DFT results

At the r2SCAN level, ordered In₀.₂₅Ga₀.₆₂₅Al₀.₁₂₅P (P3m1, trigonal) shows a wavenumber of the lowest-lying optical phonon at the Brillouin zone centre (negative if imaginary) of 35.46 cm⁻¹, a Tr(κ_L)/3 at 300 K of 32.21 W m-1 K-1, a phonon thermal conductivity perpendicular to the c-axis at 300 K of 38.21 W m-1 K-1, a lattice contribution to the c-axis thermal conductivity at 300 K of 20.22 W m-1 K-1 and a directionally averaged lattice thermal conductivity at 300 K without isotope scattering of 33.16 W m-1 K-1.
At the PBEsol level, CoPdNi₂ (P4/mmm, tetragonal) (remark: without LO-TO splitting) shows a highest Γ-point phonon frequency of 268 cm⁻¹.
At the PBEsol level, Ag₃Te₂ (P3̄m1, trigonal) shows a C33 of 96.52 GPa, a C44 of 27.80 GPa, an orientationally averaged unscreened plasma frequency of 4.082 eV, a Drude ħω_p (ab-plane component) of 4.382 eV, a Drude plasma energy ħω_p along the c axis of 3.405 eV and a ⟨ρλ⟩ (orientational average) of 20.97 10⁻¹⁶ Ω m².
At the evGW0@r2SCAN level, Rb2H2S (C2/c) (on the lattice of K2H2S) shows a calculated min. direct gap of 6.044 eV.